Calculated properties

In experiments on Cu (Fm-3m), the mean surface energy is 1.72 J/m² (at melting point). The (001) face of Cu (copper) (Fm-3m) (14.3 Å film) was studied in PBEsol, where its E_surf equals 1.76 J/m^2.

A germanium-on-bismuth substitution in LiBi (P4/mmm) (1 in 16) was studied in PBEsol, where its electronic DOS in a window of about ±0.4 eV centered on the Fermi energy equals 0.335 states/eV per atom.

In2GaSb3 (P3m1) was studied in r2SCAN, where its a-axis length equals 4.539 Å and its c-axis length equals 11.14 Å.

Within rVV10, a neutral Mo vacancy (site 2 of 2) in SnMoS2Se2 (P3m1) (36-atom cell, from the pure elements) is found to have a formation energy E_f of 4.06 eV.

A film, in (100) orientation, of VO2 (vanadium(IV) oxide) (about 11 Å thick) was studied in PBEsol, where its electronic DOS in a window of about ±0.2 eV centered on the Fermi energy equals 0.472 states/eV per atom, its electron spin polarization in an energy window around EF equals 81.77 % and its largest local magnetic moment (spin contribution) equals 0.912 μ_B.

InAlPSb (11-20) (P3m1) (8.5 Å film) was studied in PBE, where its CBM depth below vacuum equals 3.94 eV.

Within SevenNet-l3i5 (machine-learned potential), tetragonal tungsten silicide (110) (I4/mmm) (11.3 Å film) is found to have an E_surf of 1.69 J/m^2.

Within HSEsol, 4H-germanium (P6_3/mmc) is found to have a calculated occupied-unoccupied gap of 0.113 eV.

GeBiTe2 (110) (P2/m) (12.3 Å film) was studied in PBE, where its WF equals 4.04 eV.

GeSc2Te4 (100) (I-4m2) (8.9 Å film) was studied in LDA, where its CBM depth below vacuum equals 4.49 eV.

Al substituting for Sc in zinc-blende ScN (F-43m) (1 in 16) was studied in PBE (remark: doubtful: it includes the strain energy of another functional's geometry), where its energy of substitution equals 1.02 eV.

Within HSE06@PBE, BaSrF4 (R-3m) is found to have a calculated largest spacing between adjacent energy levels near the Fermi level of 8.567 eV and a calculated occupied-unoccupied gap of 8.567 eV.

Within PBE, PdCoOSe (11-20) (R3m) (4.8 Å film) is found to have a WF of 5.03 eV.

Within LDA, GeSb2Se2Te2 (R3m) is found to have an enthalpy of formation of -0.16 eV per atom.

Within LDA, NaCl-type magnesium selenide (001) (10.9 Å film) (remark: doubtful: it includes the strain energy of another functional's geometry) is found to have an E_surf of 0.49 J/m^2.

A 2D sheet of β-gallium monosulfide (P6_3/mmc) (4 layers) was studied in HSE06@PBE, where its CBM depth below vacuum equals 3.77 eV.

Within PBE, Cs substituting for K in K2NaCl3 (P-3m1) (1 in 8) (remark: doubtful: it includes the strain energy of another functional's geometry) is found to have an energy of substitution of 0.24 eV.

The (11-20) surface of BaPbS2 (R-3m) (4.3 Å film) was studied in PBE, where its calculated E_gap equals 2.57 eV.

Within PBE+D3(BJ), a neutral sulfur antisite on the selenium site in In2SeS (P-3m1) (under -1.5% of biaxial strain in the (0001) plane, 32-atom cell) is found to have an average displacement of first-nearest-neighbor atoms away from the defect site of -0.026 Å and a maximum host-atom displacement of 0.028 Å.

Within PBEsol, the (100) surface of PtNi3 (C2/m) (8.5 Å film) (remark: doubtful: it includes the strain energy of another functional's geometry) is found to have an E_surf of 2.40 J/m^2.

Mg2SnSiO6 (R3) was studied in r2SCAN, where its excess enthalpy over a mechanical mixture of R-3 MgSiO3 and R-3 MgSnO3 equals 35.84 meV/atom.

Within PBE, the (11-20) surface of Al3PAs2 (P3m1) (7.9 Å film) is found to have a CBM depth below vacuum of 4.38 eV.

Within PBE+D3(BJ), Hg5SeTe4 (010) (Cm) (6.8 Å film) is found to have a CBM depth below vacuum of 3.81 eV.

Within BLYP, a film, in (100) orientation, of HfO2 (hafnium(IV) oxide) (about 7 Å thick, with S for the outermost O) is found to have a WF of 3.91 eV.

spinel Y2ZnS4 was studied in PBEsol, where its volume equals 22.9 Å³/atom.

GeSi3 (11-20) (R3m) (7.8 Å film, hydrogen-capped) was studied in PBEsol, where its valence band maximum below the vacuum level equals 4.63 eV.

Within PET-OMat-S (machine-learned potential), BeCd2SSe2 (010) (Imm2) (12.3 Å film) is found to have an E_surf of 0.31 J/m^2.

A neutral Zn vacancy in ZnSiN2 (R3m) (28-atom cell, from the pure elements) was studied in PET-OMat-S (machine-learned potential), where its formation energy E_f equals 3.44 eV.

The (100) surface of TaVO5 (Pmn21) (3.8 Å film) was studied in PBEsol, where its CBM depth below vacuum equals 4.91 eV.

Within PBE, Al2PAs (C2) is found to have a compression modulus of 75 GPa.

A cadmium-on-gallium substitution in InGaZnO4 (indium gallium zinc oxide) (R3m) (1 in 4) was studied in r2SCAN (remark: doubtful: it includes the strain energy of another functional's geometry), where its energy of substitution equals 4.13 eV.

Within PBE, TiMoN2 (11-20) (P-6m2) (7.2 Å film) is found to have a WF of 4.01 eV.